Relaxed structures from a DFT study of Zr at the coincidence interface of Ir(111) with Ta-terminated WC-type TaN(0001)

They can include metastable forms and reference structures, such as a clean host or a free molecule. Learned potentials proposed many of the starting structures, and made any amorphous part.

A slab (Ir95N39Ta52Zr, net moment 3.9 μB), relaxed in r2SCAN with the first 42 atoms held:
187
Lattice="10.8748 0 0 -5.4374 9.4178 0 0 0 34.94" pbc="T T F"
N 0.794 2.904 13.614
N 3.691 3.576 13.62
N -1.304 5.081 13.62
N 1.628 5.771 13.597
N 4.528 6.481 13.614
N -0.437 7.926 13.614
N 2.497 8.654 13.62
N 2.89 0.687 13.651
N 5.841 1.395 13.658
N 8.748 2.189 13.658
N 6.608 4.309 13.658
N -3.405 7.219 13.651
N 5.399 9.405 13.651
Ta 4.644 0.145 15.103
Ta 7.623 0.894 15.105
Ta -0.446 1.777 15.103
Ta 2.394 2.377 15.102
Ta 5.282 3.017 15.105
Ta 8.292 3.983 15.105
Ta 0.354 4.648 15.075
Ta 3.237 5.228 15.075
Ta 6.123 5.971 15.103
Ta -1.693 6.804 15.102
Ta 1.293 7.435 15.075
Ta 4.184 8.131 15.102
Ta -3.809 8.91 15.086
Ir 1.628 5.771 17.238
Ir 1.616 1.017 17.322
Ir 0.355 3.316 17.318
Ir 3.124 3.526 17.295
Ir -1.064 5.597 17.295
Ir 4.391 5.895 17.318
Ir 0.139 8.101 17.318
Ir 5.751 8.137 17.322
Ir -2.483 8.158 17.322
Ir 2.824 8.189 17.295
Ir 9.727 0.962 17.374
Ir 4.289 1.16 17.374
Ir 7.18 5.771 17.374
Ir 6.96 1.103 17.509
Ir 8.442 3.304 17.509
Ir 5.795 3.487 17.509
Ta 4.556 0.216 6.506
Ta 7.484 0.942 6.506
Ta -0.464 1.665 6.506
Ta 2.465 2.388 6.504
Ta 5.393 3.113 6.506
Ta 8.319 3.838 6.506
Ta 0.372 4.562 6.5
Ta 3.302 5.287 6.5
Ta 6.229 6.012 6.506
Ta -1.72 6.736 6.504
Ta 1.209 7.462 6.5
Ta 4.138 8.186 6.504
Ta -3.809 8.909 6.507
N 2.883 0.697 7.97
N 5.811 1.423 7.971
N 8.739 2.149 7.971
N 0.792 2.872 7.966
N 3.72 3.595 7.966
N 6.646 4.321 7.971
N -1.302 5.046 7.966
N 1.628 5.77 7.961
N 4.557 6.495 7.966
N -3.393 7.22 7.97
N -0.464 7.944 7.966
N 2.466 8.67 7.966
N 5.394 9.394 7.97
Ta 4.557 0.215 9.36
Ta 7.486 0.942 9.361
Ta -0.463 1.667 9.36
Ta 2.465 2.388 9.357
Ta 5.393 3.112 9.361
Ta 8.318 3.84 9.361
Ta 0.372 4.564 9.351
Ta 3.301 5.286 9.351
Ta 6.227 6.012 9.36
Ta -1.72 6.737 9.357
Ta 1.211 7.462 9.351
Ta 4.139 8.187 9.357
Ta -3.809 8.91 9.362
N 2.886 0.696 10.799
N 5.815 1.421 10.8
N 8.738 2.153 10.8
N 0.792 2.873 10.789
N 3.721 3.59 10.789
N 6.643 4.319 10.8
N -1.307 5.048 10.789
N 1.628 5.771 10.778
N 4.555 6.495 10.789
N -3.395 7.218 10.799
N -0.463 7.943 10.789
N 2.47 8.673 10.789
N 5.394 9.397 10.799
Ta 4.565 0.209 12.232
Ta 7.494 0.944 12.236
Ta -0.461 1.677 12.232
Ta 2.466 2.384 12.226
Ta 5.391 3.104 12.236
Ta 8.312 3.846 12.236
Ta 0.37 4.569 12.212
Ta 3.297 5.282 12.212
Ta 6.218 6.008 12.232
Ta -1.724 6.738 12.226
Ta 1.217 7.46 12.212
Ta 4.142 8.189 12.226
Ta -3.809 8.91 12.234
Ir 0.256 0.256 19.611
Ir 2.977 0.299 19.611
Ir 5.648 0.263 19.647
Ir 8.37 0.262 19.643
Ir -1.047 2.588 19.647
Ir 1.656 2.647 19.623
Ir 4.361 2.688 19.642
Ir -2.409 4.946 19.643
Ir 0.295 4.965 19.614
Ir 2.993 5.019 19.615
Ir 5.723 5.045 19.647
Ir -3.784 7.34 19.611
Ir -1.09 7.309 19.623
Ir 1.597 7.33 19.615
Ir 4.32 7.357 19.623
Ir 7.066 2.631 19.715
Ir 0.287 1.834 21.842
Ir 2.997 1.851 21.845
Ir -1.053 4.189 21.822
Ir 1.645 4.199 21.843
Ir 4.341 4.239 21.822
Ir -2.448 6.547 21.845
Ir 0.26 6.543 21.843
Ir 2.982 6.57 21.843
Ir 5.711 6.577 21.842
Ir -3.808 8.91 21.834
Ir -1.109 8.902 21.842
Ir 1.601 8.885 21.822
Ir 4.34 8.913 21.845
Ir 5.698 1.848 21.862
Ir 8.43 1.837 21.862
Ir 7.073 4.209 21.862
Ir 7.066 1.047 24.053
Ir 1.631 1.063 24.081
Ir 4.354 1.062 24.081
Ir 9.782 1.066 24.082
Ir 0.273 3.415 24.072
Ir 2.991 3.415 24.072
Ir 5.696 3.424 24.054
Ir 8.44 3.422 24.053
Ir -1.091 5.769 24.072
Ir 1.629 5.771 24.062
Ir 4.347 5.774 24.073
Ir 7.063 5.765 24.081
Ir -2.449 8.123 24.081
Ir 0.268 8.124 24.073
Ir 2.988 8.128 24.072
Ir 5.706 8.127 24.081
Ir 0.27 0.279 26.285
Ir 2.992 0.277 26.285
Ir 5.701 0.258 26.292
Ir 8.433 0.259 26.291
Ir -1.07 2.636 26.292
Ir 1.632 2.633 26.279
Ir 4.33 2.634 26.29
Ir -2.435 5.001 26.291
Ir 0.275 4.986 26.283
Ir 2.988 4.989 26.282
Ir 5.696 5.001 26.292
Ir -3.809 7.338 26.285
Ir -1.088 7.338 26.279
Ir 1.629 7.337 26.283
Ir 4.346 7.341 26.28
Zr 7.067 2.631 26.365
Ir 1.633 4.196 28.448
Ir 0.265 6.555 28.448
Ir 2.993 6.559 28.448
Ir 0.285 1.846 28.457
Ir 2.979 1.843 28.459
Ir 5.694 1.837 28.527
Ir 8.441 1.839 28.526
Ir -1.103 4.192 28.462
Ir 4.362 4.193 28.461
Ir 7.066 4.217 28.526
Ir -2.446 6.567 28.458
Ir 5.702 6.568 28.457
Ir -3.808 8.91 28.455
Ir -1.097 8.897 28.458
Ir 1.628 8.925 28.462
Ir 4.357 8.903 28.459

A slab (Ir96N39Ta52Zr, net moment 0.5 μB), relaxed in r2SCAN with the first 42 atoms held:
188
Lattice="10.8748 0 0 -5.4374 9.4178 0 0 0 34.94" pbc="T T F"
N 0.794 2.904 13.614
N 3.691 3.576 13.62
N -1.304 5.081 13.62
N 1.628 5.771 13.597
N 4.528 6.481 13.614
N -0.437 7.926 13.614
N 2.497 8.654 13.62
N 2.89 0.687 13.651
N 5.841 1.395 13.658
N 8.748 2.189 13.658
N 6.608 4.309 13.658
N -3.405 7.219 13.651
N 5.399 9.405 13.651
Ta 4.644 0.145 15.103
Ta 7.623 0.894 15.105
Ta -0.446 1.777 15.103
Ta 2.394 2.377 15.102
Ta 5.282 3.017 15.105
Ta 8.292 3.983 15.105
Ta 0.354 4.648 15.075
Ta 3.237 5.228 15.075
Ta 6.123 5.971 15.103
Ta -1.693 6.804 15.102
Ta 1.293 7.435 15.075
Ta 4.184 8.131 15.102
Ta -3.809 8.91 15.086
Ir 1.628 5.771 17.238
Ir 1.616 1.017 17.322
Ir 0.355 3.316 17.318
Ir 3.124 3.526 17.295
Ir -1.064 5.597 17.295
Ir 4.391 5.895 17.318
Ir 0.139 8.101 17.318
Ir 5.751 8.137 17.322
Ir -2.483 8.158 17.322
Ir 2.824 8.189 17.295
Ir 9.727 0.962 17.374
Ir 4.289 1.16 17.374
Ir 7.18 5.771 17.374
Ir 6.96 1.103 17.509
Ir 8.442 3.304 17.509
Ir 5.795 3.487 17.509
Zr -0.049 6.254 4.353
Ta 4.556 0.223 6.483
Ta 7.485 0.95 6.501
Ta -0.458 1.667 6.501
Ta 2.471 2.383 6.499
Ta 5.393 3.114 6.499
Ta 8.314 3.835 6.484
Ta 0.382 4.528 6.528
Ta 3.307 5.284 6.478
Ta 6.221 6.009 6.501
Ta -1.753 6.746 6.532
Ta 1.235 7.487 6.528
Ta 4.133 8.19 6.5
Ta -3.81 8.904 6.503
N 2.885 0.7 7.962
N 5.811 1.425 7.963
N 8.736 2.15 7.963
N 0.798 2.841 7.976
N 3.722 3.594 7.958
N 6.644 4.32 7.963
N -1.304 5.044 7.958
N 1.631 5.769 7.953
N 4.558 6.492 7.958
N -3.422 7.229 7.98
N -0.465 7.947 7.958
N 2.489 8.691 7.976
N 5.394 9.394 7.966
Ta 3.299 5.286 9.345
Ta 4.559 0.214 9.355
Ta 7.486 0.945 9.361
Ta -0.463 1.666 9.361
Ta 2.468 2.386 9.357
Ta 5.393 3.112 9.359
Ta 8.319 3.841 9.355
Ta 0.372 4.561 9.358
Ta 6.224 6.01 9.36
Ta -1.722 6.738 9.364
Ta 1.213 7.463 9.358
Ta 4.14 8.187 9.358
Ta -3.81 8.911 9.362
N 2.887 0.696 10.797
N 5.815 1.421 10.798
N 8.738 2.155 10.798
N 0.793 2.871 10.791
N 3.721 3.59 10.788
N 6.643 4.318 10.798
N -1.308 5.048 10.79
N 1.629 5.77 10.778
N 4.555 6.494 10.788
N -3.397 7.218 10.8
N -0.464 7.945 10.789
N 2.471 8.675 10.791
N 5.394 9.397 10.797
Ta 4.566 0.209 12.23
Ta 7.494 0.945 12.236
Ta -0.461 1.677 12.232
Ta 2.466 2.384 12.226
Ta 5.391 3.104 12.235
Ta 8.312 3.846 12.235
Ta 0.37 4.569 12.213
Ta 3.298 5.282 12.211
Ta 6.218 6.007 12.232
Ta -1.724 6.738 12.227
Ta 1.217 7.461 12.213
Ta 4.142 8.189 12.226
Ta -3.809 8.91 12.234
Ir 0.256 0.257 19.609
Ir 2.977 0.299 19.609
Ir 8.369 0.262 19.647
Ir 1.657 2.651 19.619
Ir 4.362 2.689 19.647
Ir -2.408 4.945 19.648
Ir 0.296 4.965 19.613
Ir 2.992 5.02 19.614
Ir -3.784 7.34 19.609
Ir -1.087 7.307 19.62
Ir 1.597 7.329 19.614
Ir 4.317 7.356 19.619
Ir 5.651 0.263 19.651
Ir -1.049 2.591 19.651
Ir 7.066 2.631 19.712
Ir 5.722 5.043 19.651
Ir 0.289 1.834 21.839
Ir 2.995 1.851 21.842
Ir -1.068 4.182 21.845
Ir 1.645 4.2 21.836
Ir 4.356 4.228 21.845
Ir -2.447 6.55 21.842
Ir 0.262 6.544 21.836
Ir 2.983 6.57 21.836
Ir 5.711 6.579 21.839
Ir -3.808 8.91 21.831
Ir -1.11 8.901 21.84
Ir 1.603 8.903 21.846
Ir 4.343 8.913 21.842
Ir 5.696 1.848 21.861
Ir 8.432 1.836 21.861
Ir 7.075 4.212 21.861
Ir 1.632 1.061 24.075
Ir 4.346 1.056 24.072
Ir 7.066 1.058 24.069
Ir 9.793 1.062 24.072
Ir 0.276 3.416 24.067
Ir 2.991 3.417 24.066
Ir 5.706 3.42 24.069
Ir 8.431 3.417 24.068
Ir -1.089 5.769 24.066
Ir 1.63 5.771 24.057
Ir 4.346 5.776 24.067
Ir 7.064 5.777 24.071
Ir -2.45 8.124 24.075
Ir 0.268 8.121 24.067
Ir 2.988 8.127 24.066
Ir 5.708 8.128 24.075
Ir 0.273 0.278 26.282
Ir 2.99 0.275 26.281
Ir 5.708 0.275 26.278
Ir 8.428 0.278 26.276
Ir -1.086 2.632 26.278
Ir 1.634 2.632 26.279
Ir 4.349 2.631 26.276
Ir 7.068 2.632 26.276
Ir -2.448 4.987 26.276
Ir 0.273 4.986 26.276
Ir 2.99 4.988 26.276
Ir 5.707 4.989 26.278
Ir -3.808 7.342 26.281
Ir -1.089 7.338 26.279
Ir 1.629 7.34 26.276
Ir 4.347 7.343 26.279
Ir 5.709 1.846 28.448
Ir 8.429 1.847 28.448
Ir -1.087 4.2 28.448
Ir 1.634 4.201 28.448
Ir 4.352 4.202 28.448
Ir 7.069 4.202 28.448
Ir 0.271 6.554 28.448
Ir 2.99 6.558 28.448
Ir 1.63 8.911 28.448
Ir 0.273 1.849 28.451
Ir 2.993 1.846 28.452
Ir -2.449 6.555 28.451
Ir 5.708 6.557 28.451
Ir -3.806 8.911 28.453
Ir -1.087 8.909 28.451
Ir 4.35 8.913 28.452
